Computed values

We ran B3LYP-D4/C-PCM on the second intermediate in the aqueous cleavage of the Sn-O bond of Sn(CH3)(OH)2-OSn(OH)2CH3 (a cluster model of a tin-oxo resist) by HF2⁻ (3 further explicit waters, etchant at 1 mol/L, a path on which the metal first binds the new group; at this point: with the bond whole and a new group other than water on the metal) and found that its tin–oxygen separation along the bond to the leaving group is 2.214 Å.
We ran B3LYP-D4/C-PCM on the intermediate in the aqueous cleavage of the Sn-O bond of Sn(CH3)2(OH)-OSn(OH)2CH3 (a cluster model of a tin-oxo resist) by HCl (3 further explicit waters, etchant at 1 mol/L, its parts already together, a path on which the metal first binds the new group; at this point: with the bond whole and a new group other than water on the metal) and found that its tin–oxygen separation along the bond to the leaving group is 2.267 Å, its interatomic distance between Sn and Cl in the new bond is 2.613 Å and its entering group–reaction centre–leaving group bond angle is 170 deg.
When the first intermediate in the aqueous cleavage of the Sn-O bond of Sn(OH)3-OSn(OH)3 (a cluster model of SnO2) by HF (6 further explicit waters, etchant at 1 mol/L, a path on which the metal first binds the new group; at this point: with the bond whole and a new group other than water on the metal) is calculated with B3LYP-D4/C-PCM, the tin–oxygen separation along the bond to the leaving group is 2.124 Å, the interatomic distance between Sn and F in the new bond is 2.017 Å and the entering group–reaction centre–leaving group bond angle is 171 deg.
We ran B3LYP-D4/C-PCM on the first transition state in the aqueous cleavage of the Sn-O bond of Sn(OH)F2-OSn(OH)3 (a cluster model of SnO2) by H2O2 (keeping its O-O bond) (3 further explicit waters, etchant at 1 mol/L, a path on which the metal first binds the new group; at this point: Sn-O forms) and found that its tin–oxygen separation along the bond to the leaving group is 2.087 Å, its imag. freq. (abs. value) is 76 cm-1, its incipient Sn–O bond length is 3.282 Å and its angle between the forming bond and the leaving-group bond is 75 deg.